The band of the La-F stretch of F bonded to three La (mixed with the symmetric La-F stretch of F bonded to two La; antisymmetric La-F stretch of F bonded to three La; one mode per cell) on fluorinated hexagonal La2O3(0001), with 15.0 F per nm² (1.2 nm² supercell) was studied in r²SCAN+rVV10 (remark: such values missed their lab check in r2SCAN+rVV10; one of several forms of this termination; less sure, as it couples to atoms that were held), where its ω<sub>harm</sub> equals 358 cm⁻¹.
Interstitial Mn in Cu2O (Pn-3m) was studied in r²SCAN with HSE06 band edges (remark: a lower state may be missing; a further charge may be stable), where its maximum stable charge state, q<sub>max</sub> equals 2 e and its lowest thermodynamically stable charge state equals 0.00 e.
the gas-phase ion-pair formation e⁻ + As(NH2)(OtBu)2 → As(OtBu)2⁺ + NH2⁻ + e⁻ was studied in B2GP-PLYP-D3(BJ)//ωB97X-D3(BJ) (remark: not checked against measurements), where its thermochemical reaction threshold ΔE(0 K) equals 8.66 eV.
A Cd atom occupying a Ga lattice site next to a Sc atom occupying a Ga lattice site in wurtzite GaN (charge -1, atom: N with 2 Ga at 1.88 to 1.89 Å, 1 Sc at 2.01 Å and 1 Cd at 2.18 Å, 2.0 Å from the defect) was studied in HSE06 ΔSCF on r²SCAN geometries (remark: such values missed their lab check), where its N 1s BE shift vs. pristine crystal equals -1.33 eV.
Within rev-vdW-DF2, the CH<sub>3</sub> adsorbate on ruthenium (10-15) with ethylbenzene preadsorbed at an areal density of 1.8 nm⁻² (1.69 nm² cell, PhEt: ethylbenzene) (remark: this method missed its lab check on clean surfaces; the clean surface's cell may differ in width) is found to have an E<sub>ads</sub> − E<sub>ads</sub>(clean surface), positive if weaker of 0.18 eV.
Within PBEsol on HSE06 geometries, F on O's site next to F on O's site in HfO2 (Pca21) (charge +1, spin 1/2, on the O site with 3 Hf at a mean 2.10 Å and the O site with 3 Hf at a mean 2.10 Å, about C1 symmetry, nucleus: O with 4 Hf at 2.12 to 2.22 Å, 2.12 Å from the atom with the most spin) (remark: this charge is never the stable one; the electron may be partly the host's own) is found to have a ¹⁷O hyperfine coupling (A<sub>xx</sub> + A<sub>yy</sub> + A<sub>zz</sub>)/3 of -5.53 MHz, a uniaxial hyperfine constant b of the oxygen-17 nucleus (A∥ = a + 2b) of -6.90 MHz, a ¹⁷O C<sub>Q</sub> of 0.86 MHz and a Voronoi atomic spin population ρ of 0.090 electrons.
Within DD-PBE0 on HSE06 geometries, a B atom occupying a C lattice site next to a P atom occupying a C lattice site in 4H-SiC (#186) (4H polytype, charge +1, spin 1/2, on the quasi-cubic site of C and the quasi-cubic site of C, about C1 symmetry, nucleus: Si with 2 C at 1.84 to 1.85 Å, 1 B at 1.93 Å and 1 P at 2.17 Å, 1.93 Å from the atom with the most spin) is found to have a Voronoi atomic spin population ρ of 0.043 electrons.
Within HSE06+D3(BJ), an S vacancy with added F near the interface of amorphous HfO2 on monolayer WS2 (1.5 Å into the monolayer WS2 from interface 1) (remark: one site in one model) is found to have a total spin magnetization in charge state -1 of 0.00 μ_B, a shortest bond distance from the F atom, to a neighbouring W, charge state -1 of 2.131 angstrom and an IAO charge of the F atom, charge state -1 of -0.52 e.
The band of the Hf-N stretch of NH bonded to Hf and N (mixed with the rock of NH2 bonded to Hf and Si; one mode per cell) at the reacting site after the step N-HfCl3* + N2H4 → N-HfCl2(NHNH2)* + HCl (earlier: HfCl4 binds at N-H and loses Cl as HCl) on β-Si3N4(0001) with 6.0 NH2 and 6.0 NH per nm² (1.5 nm² cell) was studied in r²SCAN+rVV10 (remark: the product may have lower forms), where its mean length of the bonds involved in the stretch equals 2.138 angstrom and its longitudinal interatomic force constant (Cartesian IFC) of the bond equals 10.3 eV/Å².
Within HSE06 on r²SCAN+rVV10 geometries, polar orthorhombic (Pca21) HfO<sub>2</sub> with Sn on 6.25% of the cation sites (epitaxially strained to the (111) plane of the polar phase at +2% biaxial strain, in its own lowest-energy orientation, single Hf<sub>30</sub>Sn<sub>2</sub>O<sub>64</sub> SQS) (remark: not checked against measurements) is found to have a ΔE<sub>HOMO</sub> relative to the polar Pca2_1 film, aligned at the anions of 0.00 eV and a conduction-band offset relative to the polar Pca21 film (anion-aligned) of 0.00 eV.
Within LAK on r²SCAN geometries, F-43m ZnTe containing 2.8×10²⁰ cm⁻³ of P_Te defects (1.56% of Te sites) (periodically repeated neutral impurity, at the pure host's r2SCAN+rVV10 lattice constants, SOC not included) (remark: not checked against measurements) is found to have a distance of E<sub>F</sub> below the VB edge of 0.100 eV and a distance of the Fermi level below the bottom of the conduction band of 2.212 eV.
a vacuum-separated ZrO<sub>2</sub> (010) slab containing 6 cation planes and constructed from the non-centrosymmetric orthorhombic structure (space group Pca2_1) (polar axis: c, adsorbed HCl: 2 per face, cell area: 27 Å²) was studied in PBEsol on r²SCAN+rVV10 geometries (remark: not checked against measurements; the bare film is only metastable), where its ΔE<sub>ads</sub> per HCl vs. the bare slab (exothermic if negative) equals -1.691 eV.
Within transition-state theory on RPBE, a single Co adatom on Al(111) with Si in a quarter of its top layer (remark: not checked against measurements; the adatom is metastable, as it's lower once it enters or rearranges the surface; it's partly embedded in the top layer; the added element's arrangement is assumed; the prefactor is assumed, and may be tenfold off; only a scale, as the barrier is under 3 kT) is found to have a single-path rate of place exchange between adatom and surface atom at 25 °C of 2.9e+12 s⁻¹, a single-path rate of place exchange between adatom and surface atom at 100 °C of 4.2e+12 s⁻¹, a single-path rate of place exchange between adatom and surface atom at 250 °C of 7e+12 s⁻¹ and a single-path rate of place exchange between adatom and surface atom at 400 °C of 9.9e+12 s⁻¹.
a stepped Nb(110) surface with a single Bi adatom at a close-packed step was studied in transition-state theory on RPBE with PBEsol's prefactor (remark: the same calculation in r2SCAN+rVV10 missed its lab check on barriers; the slab's magnetism may be an artefact; the prefactor is assumed, and may be tenfold off), where its single-path rate of adatom descent at the step via atomic exchange at 25 °C equals 0.017 s⁻¹, its single-path rate of adatom descent at the step via atomic exchange at 100 °C equals 10 s⁻¹, its single-path rate of adatom descent at the step via atomic exchange at 250 °C equals 15000 s⁻¹ and its single-path rate of adatom descent at the step via atomic exchange at 400 °C equals 860000 s⁻¹.
interstitial O near the interface of amorphous HfO2 on amorphous InGaZnO4 (4.5 Å into the amorphous InGaZnO4 from interface 2, bonded to 2 O at charge +2, bonded to 1 In + 2 Zn at charge -2) was studied in HSE06 (remark: one site in one model), where its total spin magnetization in charge state 0 equals 0.00 μ_B, its shortest interatomic distance from the O atom to a bonded neighbor, O, charge state 0 equals 1.454 angstrom and its IAO charge of the O atom, charge state 0 equals -0.55 e.
Within TASK on r²SCAN geometries, InN (P63mc) with C on 6.25% of the In sites (2.0×10²¹ cm⁻³) (periodic array of neutral dopants, at the undoped r2SCAN lattice, site symmetry m, no spin-orbit coupling) (remark: not checked against measurements; the host is distorted throughout the cell) is found to have a doping-induced shift of the lowest VBM-derived level of -0.106 eV, a share of the valence-band-edge spectral weight in the lowest split level of 14 %, a change in energy with doping of the next-to-lowest level arising from valence band edge splitting of 0.028 eV and a spectral weight w of the second-lowest-lying state split from the VB edge of 43 %.